DFT results

HSEsol gives CsBaBr3 (space group R3c) a theoretical minimum vertical gap between the valence and conduction bands of 5.68 eV, a crystallographic density Dx of 3.72 g/cc and a signed distance to the hull of all other phases (positive above) of 49 meV/atom. As measured, CsBaBr3 (phase not stated) has a density of 3.8 g/cm³ (single crystal, Eu-doped).
r²SCAN predicts that NaFe4Au3O12 (space group Cc) has a site magnetic moment (max.) of 3.71 μ_B, a saturation magnetization of 0.00 T, a magnitude of the spin polarisation of the Fermi-level density of states of 93 % and a min(E_non-FM) − EFM of -10.2 meV per magnetic atom.
r²SCAN predicts that Gd4AsP2 (space group C2/c) has a cell volume per atom of 26.8 Å³/atom.
HSE predicts that LuSF (space group R-3m) has a magnetic moment of 0.00 Bohr magnetons per atom.
r²SCAN gives Rb2HgSiS4 (space group I-42m) an optical dielectric constant calculated with r2SCAN of 4.28.
r2SCAN+U gives LiMnTiO4 (space group C2/c) a site magnetic moment (max.) of 3.31 μ_B, a saturation magnetization of 0.00 T and a min(E_non-FM) − EFM of -15 meV per magnetic atom.
HSEsol gives FrTaCl6 (space group R-3) a theoretical minimum vertical gap between the valence and conduction bands of 4.12 eV, a theoretical Eg^SOC of 3.98 eV, a crystallographic density Dx of 4.19 g/cc and a signed distance to the hull of all other phases (positive above) of 8 meV/atom.
r²SCAN gives Na2UF8 (space group I4/mmm) a formation energy per atom of -3.35 eV atom⁻¹.
r2SCAN+U predicts that Fe2O3 (space group Ima2) has a magnetic moment of 0.25 Bohr magnetons per atom. Experiment gives Fe2O3 (maghemite (γ)) a saturation moment per atom of 0.472 μB (0 K).
r²SCAN predicts that YMn7O12 (space group Im-3) has a formation energy per atom of -2.29 eV atom⁻¹.
r2SCAN+U+rVV10 predicts that VWCl6 (space group P2/m) has a formation energy per atom of -1.28 eV atom⁻¹.
r²SCAN gives CuCr2O4(SO4)2 (space group P21/c) a cell volume per atom of 11.3 Å³/atom.
r²SCAN gives SnReF6 (space group Fm-3m) a formation energy per atom of -2.30 eV atom⁻¹.
HSE gives Cs2WO4 (space group Fd-3m) a theoretical energy gap of 5.21 eV.
GGA-PBE predicts that famatinite Cu3SbS4 (space group I-42m) has a rigidity modulus of 26 GPa and a Young's modulus of 69 GPa.
GGA-PBE predicts that α-MnSe (space group Fm-3m) has a magnetic moment of 0.00 Bohr magnetons per atom.
r²SCAN predicts that Ca2VO3I (space group P21/m) has a formation energy per atom of -2.69 eV atom⁻¹.
GGA-PBE gives ZrV2C2 (space group P21212) a formation energy per atom of -0.50 eV atom⁻¹.
r2SCAN+U gives MgV3O4 (space group C2/m) a theoretical minimum vertical gap between the valence and conduction bands of 2.49 eV.
LAK predicts that CsKP3 (space group Fmmm) has a formation energy per atom of -0.60 eV atom⁻¹.
r²SCAN predicts that VCrReMn (space group P4/nmm) has a site magnetic moment (max.) of 3.26 μ_B, a saturation magnetization of 0.13 T and a magnitude of the spin polarisation of the Fermi-level density of states of 59 %.
r²SCAN gives NaOH·3H2O (space group Cm) a cell volume per atom of 8.4 Å³/atom.
r²SCAN predicts that TaVW4Al2 (space group P-4m2) has a formation energy per atom of -0.15 eV atom⁻¹.
r2SCAN+rVV10 predicts that FeVO4-IV has a formation energy per atom of -2.19 eV atom⁻¹. In the lab, FeVO4 (P-1) shows a formation enthalpy of -277.72 kcal/mol, or -2.0072 eV/atom (298 K).